Computed values

Crystal & Space group & Case & Theory & Remark & Energy relative to the Pmc21 order [meV/atom] \\
\hline
monoclinic PtNiSi₂ & P2₁/m, #11 & ordered, space group Pm, 50% unlike pairs & r²SCAN & doubtful: it includes the strain energy of another functional's geometry & -7.376 \\
Hg2SSe & Cc & - & LAK & doubtful: it includes the strain energy of another functional's geometry & 2.108 \\